Computed values

LAK on r2SCAN geometries run on amorphous InGaZnO4, Ga atom (bonded to 4 O; 3.71 Å from the defect) at an O vacancy (charge +2; the missing O was bonded to 2 In, 1 Ga and 1 Zn; nearest metals Zn at 2.5 Å, In at 2.5 Å, Ga at 2.7 Å, In at 2.8 Å and Zn at 3.1 Å) (remark: such values missed their lab check; a learned potential made the glass) finished: ⁷¹Ga quadrupolar coupling constant C_Q = 21.1 MHz
r2SCAN with semicore states run on amorphous In-Ga-O with In:Ga = 2:1, Ga atom (bonded to 6 O at 1.94 to 2.11 Å), sample 2, generated by quenching, no defect introduced (remark: such values missed their lab check; a learned potential made the glass) finished: ⁷¹Ga quadrupolar coupling constant C_Q = 18.4 MHz
DFT (r2SCAN) run on amorphous oxide with a metal composition of In:Ga:Zn = 1:2:1, Ga atom (bonded to 4 O; 3.38 Å from the defect) at an O vacancy holding two H (charge 0; as two H on metals; the missing O was bonded to 1 In, 2 Ga and 1 Zn; nearest metals Ga at 1.8 Å, Ga at 2.1 Å, In at 2.1 Å, Zn at 2.6 Å and Zn at 3.6 Å) (remark: such values missed their lab check; a learned potential made the glass) finished: ⁷¹Ga quadrupolar coupling constant C_Q = -8.2 MHz, EFG asymmetry parameter η = 0.56
HSE06 on r2SCAN geometries run on amorphous oxide with a metal composition of In:Ga:Zn = 1:3:6, Ga atom (bonded to 4 O; 3.73 Å from the defect) at an O vacancy holding two H (charge 0; as two H on metals; the missing O was bonded to 1 Ga and 3 Zn; nearest metals Zn at 2.0 Å, Zn at 2.1 Å, Ga at 2.6 Å, Zn at 2.8 Å and Zn at 3.3 Å) (remark: such values missed their lab check; a learned potential made the glass) finished: ⁷¹Ga quadrupolar coupling constant C_Q = 9.1 MHz